crystal; symmetry; system; method; remark; result
tetragonal V2MoGe2; P4/mbm; -1% equibiaxial strain in (110); rVV10; -; density of states within about 0.2 eV of the Fermi energy 0.924 states/eV per atom
trigonal Ga2AlBP3Sb; P3m1; -0.75% equibiaxial strain in (0001); GGA-PBEsol; -; "density of states within about 0.2 eV of the Fermi energy 0.171 states/eV per atom; strain energy per atom 1.064 meV/atom; ⟨σ∥⟩ (tension positive) -1.168 GPa"
orthorhombic Al5N3PAs; Imm2; +0.5% equibiaxial strain in (010); OFR2; -; density of states within about 0.2 eV of the Fermi energy 0.034 states/eV per atom
Pd2S3; R-3m; at 4.5 GPa; rev-vdW-DF2; -; density of states within about 0.2 eV of the Fermi energy 0.302 states/eV per atom
cubic AuPbSb; F-43m; lattice parameters set to AuSnSb values; r²SCAN; -; "density of states within about 0.2 eV of the Fermi energy 0.246 states/eV per atom; average Fermi velocity 7.082 10⁵ m/s"
Ni2CuSn; Fm-3m; -2% biaxial strain in the (111) plane; SG4; -; "density of states within about 0.2 eV of the Fermi energy 0.523 states/eV per atom; average Fermi velocity 6.294 10⁵ m/s; strain energy per atom 11.29 meV/atom; ⟨σ∥⟩ (tension positive) -7.096 GPa"
Hf2TiRu; P4/mmm; -; GGA-PBEsol; -; "density of states within about 0.2 eV of the Fermi energy 1.303 states/eV per atom; average Fermi velocity 2.944 10⁵ m/s; VRH shear modulus G 67.29 GPa; VRH Young's modulus 175.1 GPa; elastic stiffness constant C11 266.6 GPa; elastic stiffness constant C12 92.98 GPa"
W3Ta2NbAl2; Pm; -; r²SCAN; -; density of states within about 0.2 eV of the Fermi energy 0.871 states/eV per atom
Nb2Fe3Al; P4/mmm; -; GGA-PBEsol; -; "density of states within about 0.2 eV of the Fermi energy 0.711 states/eV per atom; spin polarisation near the Fermi level 60.20 %; max. atomic spin moment ms 1.076 Bohr magnetons; magnetocrystalline anisotropy energy (positive for an easy axis) 0.004 meV/atom; K_MCA (> 0 for an easy axis) 0.045 MJ/m³; local orbital moment on the most magnetic species 0.007 Bohr magnetons"
cubic NiCu; Pm-3m; -; optB88-vdW; -; "density of states within about 0.2 eV of the Fermi energy 1.746 states/eV per atom; average Fermi velocity 1.762 10⁵ m/s; spin polarisation near the Fermi level -37.81 %; max. atomic spin moment ms 0.152 Bohr magnetons"
tetragonal Pd5SnTe2; I4/mmm; -2% equibiaxial strain in (001); DFT-LDA; -; density of states within about 0.2 eV of the Fermi energy 0.316 states/eV per atom
hexagonal Ni3AuIn2; P6/mmm; -1.6% equibiaxial strain in (0001); DFT-LDA; -; "density of states within about 0.2 eV of the Fermi energy 0.763 states/eV per atom; strain energy per atom 8.155 meV/atom; ⟨σ∥⟩ (tension positive) -5.265 GPa"
tetragonal Ba2CaNAs; P4/mmm; lattice parameters set to Sr2CaNAs values; r²SCAN; -; density of states within about 0.2 eV of the Fermi energy 0.150 states/eV per atom
rhombohedral Mg2CoZn3; R-3m; -; r2SCAN+rVV10; -; density of states within about 0.2 eV of the Fermi energy 0.475 states/eV per atom
hexagonal Mg3Y3Au2Cu; P-62m; +1.2% equibiaxial strain in (11-20); GGA-PBEsol; -; "density of states within about 0.2 eV of the Fermi energy 0.783 states/eV per atom; strain energy per atom 1.936 meV/atom; ⟨σ∥⟩ (tension positive) 1.185 GPa"
orthorhombic Ti5C4N; Immm; +0.75% equibiaxial strain in (010); GGA-PBEsol; -; "density of states within about 0.2 eV of the Fermi energy 0.207 states/eV per atom; strain energy per atom 2.088 meV/atom; ⟨σ∥⟩ (tension positive) 4.669 GPa"
orthorhombic Ca2Pt2Hg; Immm; -; r2SCAN+SOC; -; density of states within about 0.2 eV of the Fermi energy 0.427 states/eV per atom
CdO; Fm-3m; -; DFT-LDA; -; "density of states within about 0.2 eV of the Fermi energy 0.235 states/eV per atom; average Fermi velocity 2.385 10⁵ m/s"
orthorhombic FeNiB2; Imma; -; GGA-PBEsol; -; "density of states within about 0.2 eV of the Fermi energy 0.430 states/eV per atom; spin polarisation near the Fermi level -38.05 %; max. atomic spin moment ms 0.806 Bohr magnetons"
Au3BiTe4; I4/mmm; on the lattice of In3BiTe4; r²SCAN; doubtful; density of states within about 0.2 eV of the Fermi energy 0.666 states/eV per atom
trigonal Ti2VSSe5; P3m1; strained +4.5% in shear between [11-20] and [1-100]; rev-vdW-DF2; -; "density of states within about 0.2 eV of the Fermi energy 0.409 states/eV per atom; spin polarisation near the Fermi level 28.24 %; max. atomic spin moment ms 1.089 Bohr magnetons; strain energy per atom 5.294 meV/atom; shear stress σs 1.900 GPa"
tetragonal Ba4Mg3Al; P4/mmm; -; rMS-RPBEl; -; density of states within about 0.2 eV of the Fermi energy 0.848 states/eV per atom
tetragonal ZrPd; P4/nmm; lattice parameters set to NbPd values; HSE; -; "density of states within about 0.2 eV of the Fermi energy 0.540 states/eV per atom; VRH shear modulus G 64.92 GPa; VRH Young's modulus 177.2 GPa; elastic stiffness constant C11 254.2 GPa; elastic stiffness constant C12 219.7 GPa; elastic stiffness constant C13 172.3 GPa"
L12 UAl3; -; +2.25% [001] uniaxial strain; TM; not the ground state; "density of states within about 0.2 eV of the Fermi energy 0.969 states/eV per atom; spin polarisation near the Fermi level 52.01 %; max. atomic spin moment ms 2.081 Bohr magnetons; strain energy per atom 3.398 meV/atom; σ (uniaxial, tension positive) 2.802 GPa"